{"compound": "KCo₂In₉", "space_group": "P6/mmm, #191", "method": "LDA", "heat of formation [eV/atom]": -0.12}